Task: estimate the r²SCAN result for MoPd₂Au (R-3m, no. 166).
Answer: electric field gradient V_zz at Au 13.3 ×10²¹ V/m², asymmetry parameter η of the Au EFG tensor 0.00, Au NQCC (absolute value) 175 MHz and highest pure quadrupole resonance frequency of gold 87.7 MHz

Q: What does r2SCAN+rVV10 give for CeAuBr6 (C2/m)?
A: The electric field gradient V_zz at Au is 2.06 ×10²¹ V/m², the asymmetry parameter η of the Au EFG tensor is 0.44, the Au NQCC (absolute value) is 27.2 MHz and the highest pure quadrupole resonance frequency of gold is 14.0 MHz.

Task: estimate the r2SCAN+SOC result for MnZn₂Ge (P4/mmm, no. 123).
Answer: orbital moment of Mn for c-axis magnetisation 0.015 Bohr magnetons and m_L(Mn) with spins along the a direction 0.018 Bohr magnetons

Q: What does r²SCAN give for Au-197 Moessbauer spectrometry of Pd₂AuBi₂ (Immm, no. 71)?
A: The electric quadrupole splitting at the gold nucleus is 1.60 mm/s, the electric field gradient V_zz at Au is 15.0 ×10²¹ V/m² and the asymmetry parameter η of the Au EFG tensor is 0.09.